Calculated properties

TiF2 (titanium difluoride) [Pnma] by r2SCAN → B_0 30 GPa
Ga2AlN3 [Cmc21] by r2SCAN+rVV10 → modulus of rigidity 119 GPa, Young's modulus (Y) 299 GPa
Rb2PdPt [P21/m] by r2SCAN → formation enthalpy 0.04 eV atom⁻¹
Sc2Ti2O7 [C2/m] by r2SCAN → magnetization M 0.00 μB per atom
Cr3Nb9S16 [P-6] by HSE06 → calculated bandgap 0.00 eV
Ca2Pt(112) slab [Pnma] by r2SCAN → WF 2.96 eV
YZr2O5Cl [P21/c] by r2SCAN+rVV10 → modulus of rigidity 58 GPa, Young's modulus (Y) 142 GPa
Ag3HfF7 [Cm] by r2SCAN+rVV10 → volume 14.0 A^3/atom